Computed values

HSEsol run on intermetallic V2PtPdGa2 in P-6m2 (remark: not the ground state; doubtful) finished: calculated electronic band gap = 0.00 eV
HSE06 hybrid DFT run on A15 V3Ir, strained +4.5% in shear between [110] and [001] finished: calculated electronic band gap = 0.00 eV [lab value: unstrained V3Ir (A15, Pm-3n): band gap = 0 eV (a metal, no gap)]